1. ScAlO₃ perovskite (Pnma), gap: G0W0, wavelength: 193, thickness: 500: r2SCAN meta-GGA calculated Kane energy at the minimum direct band gap 0.00 eV